Calculated properties

(di-sec-butylamino)silane adsorbed on hydroxylated α-Al2O3(0001), with 15.3 bridging OH per nm², undissociated, 0.73 molecules/nm² by ωB97M-V//r2SCAN+rVV10 (remark: not checked against measurements) -> adsorption energy (negative if bound) -0.91 eV
HNMe2 adsorbed on α-cristobalite SiO2(101) with 4.9 Si-CH3 per nm², undissociated, 0.61 molecules/nm² by rev-vdW-DF2//r2SCAN+rVV10 (remark: not checked against measurements) -> adsorption energy (negative if bound) -0.34 eV
acetylacetone (enol) adsorbed on fluorinated monoclinic HfO2(-111), with 18.3 F per nm², undissociated, 0.76 molecules/nm² by HSE06-D3//r2SCAN+rVV10 (remark: not checked against measurements; the surface is metastable, as it has a lower form; a bond of the surface opens) -> adsorption energy (negative if bound) -1.57 eV
SiH2(NEt2)2 adsorbed on Si(110), with one H on each top Si atom, undissociated, 0.60 molecules/nm² by HSE06-D3//r2SCAN+rVV10 (remark: not checked against measurements) -> adsorption energy (negative if bound) -0.67 eV
CH3CH(CH3)OH on Ru(0001) by optB88-vdW//rev-vdW-DF2 (remark: the same calculation in rev-vdW-DF2 missed its lab check) -> adsorption energy (negative if bound) -0.97 eV, formation energy (against CH4(g), H2O(g) and H2(g)) 1.15 eV
HCl on the (110) surface of molybdenum precovered with 5.3 chlorine atoms per nm², slab cell with a surface area of 1.12 nm² by r2SCAN+rVV10//rev-vdW-DF2 (remark: the same calculation in rev-vdW-DF2 missed its lab check on clean surfaces; an adsorbed state may be short-lived) -> adsorption energy (negative if bound) -0.34 eV, change in adsorption energy from the clean surface (positive if weaker) 0.09 eV
atomic hydrogen on the bare AlN(10-10) surface, coverage of 1.08 × 10¹⁴ cm⁻² by HSE06-D3//r2SCAN+rVV10 (remark: not checked against measurements) -> adsorption energy (negative if bound) -2.54 eV, adsorption energy (against half a free H2 molecule) -0.28 eV
cyclo[CH2CH2CH2CH2CH2] adsorbate on CsCl-type RuSi(110), Ru/Si-terminated by rev-vdW-DF2 (remark: this method missed its lab check) -> adsorption energy (negative if bound) -0.56 eV, formation energy (against CH4(g) and H2(g)) 2.90 eV
TaCl5 on NH2/NH-covered amorphous Si3N4 (4.3 and 4.3 per nm², respectively), undissociated, 0.86 molecules/nm² by rev-vdW-DF2//r2SCAN+rVV10 (remark: not checked against measurements; one small patch, and a learned potential made the glass; the surface is metastable, as it has a lower form; a bond of the surface opens) -> adsorption energy (negative if bound) -1.79 eV
NH-precovered Ir(111) (7.8 NH per nm²) with adsorbed N2, slab cell with a surface area of 1.03 nm² by RPBE//rev-vdW-DF2 (remark: the same calculation in rev-vdW-DF2 missed its lab check on clean surfaces; the layer rearranges into a higher form than its reference, and a lower one may exist) -> adsorption energy (negative if bound) 0.16 eV, change in adsorption energy from the clean surface (positive if weaker) 0.34 eV
SiH2Cl2 on Ni/Si-terminated NiSi(111) with preadsorbed acac (1.9 nm⁻²), 1.54 nm² cell, acac: acetylacetonate by r2SCAN+rVV10//rev-vdW-DF2 (remark: the same calculation in rev-vdW-DF2 missed its lab check on clean surfaces) -> adsorption energy (negative if bound) -0.65 eV